First-principles data

Li on Zn's site next to interstitial H in InGaZnO4 (P2/m) (Ga and Zn ordered in rows, charge +1, spin 1/2, about C1 symmetry) was studied in PBEsol on HSE06 geometries, where its net spin on all the Ga atoms equals -0.01 electrons, its net spin on all the H atoms equals 0.00 electrons, its net spin on all the In atoms equals 0.00 electrons, its net spin on all the Li atoms equals 0.00 electrons, its net spin on all the O atoms equals 0.94 electrons and its net spin on all the Zn atoms equals 0.08 electrons.
Within HSE06, the (O_i + O_i) complex in beta-Ga2O3 (net charge -1, spin state S = 1/2, defect symmetry ~Ci) (remark: this charge is never the stable one) is found to have a net spin on all the Ga atoms of -0.01 electrons and a net spin on all the O atoms of 1.01 electrons.
Li on Ga's site in wurtzite GaN (P63mc) (charge -1, spin 1/2, about C3v symmetry) was studied in PBEsol on HSE06 geometries, where its net spin on all the Ga atoms equals 0.00 electrons, its net spin on all the Li atoms equals 0.01 electrons and its net spin on all the N atoms equals 0.98 electrons.